Formula; Space group; Theory; Result; observed
monoclinic As2TeSeS; Cc; optB86b-vdW; mass density 4.48 g/cm³; -
monoclinic ZrAs2O5; P21/c; r2SCAN+rVV10; "mass density 4.86 g/cm³; ΔE vs. competing phases 65 meV atom⁻¹; E_coh 5.47 eV atom⁻¹"; -
PdB; P1; r²SCAN; "mass density 8.56 g/cm³; ΔE vs. competing phases 67 meV atom⁻¹; E_coh 5.29 eV atom⁻¹; density of states at the Fermi level 0.22 per eV per atom"; -
trigonal AlCaC2; P-31m; r2SCAN+rVV10; "mass density 2.89 g/cm³; ΔE vs. competing phases 236 meV atom⁻¹; E_coh 5.43 eV atom⁻¹; density of states at the Fermi level 0.29 per eV per atom"; -
tetragonal ZnLa2O2; I4/mmm; r²SCAN; "mass density 5.69 g/cm³; ΔE vs. competing phases 92 meV atom⁻¹; E_coh 5.49 eV atom⁻¹; density of states at the Fermi level 0.50 per eV per atom"; -
La2PtO5; P21/c; r²SCAN; "mass density 8.49 g/cm³; ΔE vs. competing phases 14 meV atom⁻¹; E_coh 6.07 eV atom⁻¹"; -
orthorhombic nickel ferrite (NiFe2O4); Pmma; r2SCAN+U; mass density 5.26 g/cm³; NiFe2O4 (spinel, Fd-3m): density 5.38 g/cm³ (298 K)
orthorhombic CdCaSe2; Pmn21; r²SCAN; "mass density 4.68 g/cm³; ΔE vs. competing phases 15 meV atom⁻¹; E_coh 3.58 eV atom⁻¹"; -
tetragonal Ga2Mn2Pa; I4/mmm; r²SCAN; "mass density 8.84 g/cm³; ΔE vs. competing phases 18 meV atom⁻¹; E_coh 3.98 eV atom⁻¹; density of states at the Fermi level 1.03 per eV per atom"; -
Zn6Fe23O40; Cm; r2SCAN+U; "mass density 5.10 g/cm³; ΔE vs. competing phases 33 meV atom⁻¹"; -
tetragonal Ta5Si6; P4/mbm; r²SCAN; "mass density 10.71 g/cm³; E_coh 6.52 eV atom⁻¹; density of states at the Fermi level 0.282 per eV per atom"; -
triclinic VSbF8; P1; r2SCAN+rVV10; "mass density 3.91 g/cm³; ΔE vs. competing phases 23 meV atom⁻¹; E_coh 4.28 eV atom⁻¹"; -
monoclinic RhSc2O5; P2/c; r²SCAN; "mass density 4.87 g/cm³; ΔE vs. competing phases 134 meV atom⁻¹; E_coh 6.10 eV atom⁻¹"; -
low-cristobalite aluminium phosphate; -; r²SCAN; "mass density 2.31 g/cm³; ΔE vs. competing phases 8 meV atom⁻¹; E_coh 5.91 eV atom⁻¹"; density 2.28 g/cm³ (orthorhombic (pseudotetragonal), calculated from X-ray cell)
trigonal Nb5N4; P31m; r²SCAN; "mass density 8.17 g/cm³; ΔE vs. competing phases 45 meV atom⁻¹; E_coh 6.90 eV atom⁻¹; density of states at the Fermi level 0.19 per eV per atom"; -
VZnC; C2/m; r²SCAN; "mass density 6.55 g/cm³; ΔE vs. competing phases 74 meV atom⁻¹; E_coh 4.92 eV atom⁻¹; density of states at the Fermi level 0.41 per eV per atom"; -